Computed values

GdPtSb (space group F-43m) by r²SCAN -> theoretical density 10.81 g/cc, atomization energy per atom 5.38 eV/atom
CaCuSnS<sub>2</sub> (space group Pm) by r²SCAN -> theoretical density 4.43 g/cc, energy relative to competing phases 41 meV per atom, atomization energy per atom 4.17 eV/atom, electronic DOS g(E<sub>F</sub>) 0.07 per eV per atom
Ru<sub>2</sub>InSb<sub>5</sub> (space group Cc) by r²SCAN+rVV10 -> theoretical density 8.30 g/cc, energy relative to competing phases 112 meV per atom, atomization energy per atom 3.91 eV/atom
GeS<sub>4</sub> (space group P2<sub>1</sub>/c) by r²SCAN+rVV10 -> theoretical density 2.56 g/cc, energy relative to competing phases 7 meV per atom, atomization energy per atom 3.51 eV/atom
Al<sub>4</sub>Si<sub>13</sub> (space group R3m), no spin by r²SCAN -> theoretical density 2.25 g/cc, atomization energy per atom 4.24 eV/atom, electronic DOS g(E<sub>F</sub>) 0.168 per eV per atom
Rb<sub>5</sub>Li<sub>5</sub>CdMn<sub>4</sub>Se<sub>10</sub> (space group Cm) by r²SCAN+rVV10 -> theoretical density 4.18 g/cc, energy relative to competing phases 9 meV per atom, atomization energy per atom 3.46 eV/atom
Y<sub>2</sub>CoTi<sub>2</sub>N<sub>5</sub> (space group P-1) by r²SCAN -> theoretical density 5.92 g/cc, energy relative to competing phases 54 meV per atom, atomization energy per atom 6.17 eV/atom, electronic DOS g(E<sub>F</sub>) 0.11 per eV per atom
FeRu<sub>2</sub>RhAl<sub>5</sub> (space group Cmcm) by r²SCAN -> theoretical density 6.87 g/cc, energy relative to competing phases 62 meV per atom, atomization energy per atom 5.24 eV/atom, electronic DOS g(E<sub>F</sub>) 0.28 per eV per atom
Hf<sub>3</sub>MoAs<sub>6</sub> (space group P2<sub>1</sub>/m) by r²SCAN+rVV10 -> theoretical density 9.85 g/cc, energy relative to competing phases 113 meV per atom, atomization energy per atom 5.16 eV/atom, electronic DOS g(E<sub>F</sub>) 0.20 per eV per atom
Na6Co4O9Cl (space group Cm) by r²SCAN+U -> theoretical density 3.63 g/cc, electronic DOS g(E<sub>F</sub>) 0.221 per eV per atom
NbCr<sub>2</sub>C<sub>2</sub> (space group Cmcm) by r²SCAN -> theoretical density 6.69 g/cc, energy relative to competing phases 189 meV per atom, atomization energy per atom 5.80 eV/atom, electronic DOS g(E<sub>F</sub>) 0.43 per eV per atom
LiBe<sub>4</sub>As<sub>3</sub> (space group R3m) by r²SCAN -> theoretical density 3.80 g/cc, energy relative to competing phases 108 meV per atom, atomization energy per atom 3.40 eV/atom